DFT results

Q: What does r²SCAN give for Y4Ga2O [P21/m]?
A: The E_f is -1.4 eV per atom.

Q: What does r²SCAN give for intermetallic Hf6CoGa2 [P-62m, #189]?
A: The a is 7.723 angstrom and the c lattice constant is 3.324 angstrom.

Task: estimate the r2SCAN+SOC result for the (100) intermetallic RhAl8 surface [I4/mmm, #139] (t_film = 8.4 Å).
Answer: E_surf 1.1 J m⁻²

Task: estimate the OFR2 result for substitutional Pb on the Al site (Pb_Al) (next to 4 Al, 2 Mo and 6 Ti) in intermetallic Ti4MoAl3 [Cm, #8] (1-in-15 replacement).
Answer: density of states within about 0.4 eV of the Fermi energy 0.822 states/eV per atom

Q: What does HSE give for Ba4Ca5Se3Te6 [C2, #5] (remark: doubtful)?
A: The average electron effective mass is 0.38 m0.

Q: What does PET-OMat-S (machine-learned potential) give for the (100) surface of CaYZn4 [Immm] (8.8 Å film)?
A: The E_surf is 1.0 J m⁻².

Task: estimate the GGA-PBEsol result for Li substituting for Zn in ZnGeH6 [R-3] (1 in 4).
Answer: density of states within about 0.4 eV of the Fermi energy 0.115 states/eV per atom

Task: estimate the PET-OMat-S (machine-learned potential) result for ScHfN2 (scandium hafnium nitride) [R-3m, #166].
Answer: atomic volume 12 A^3/atom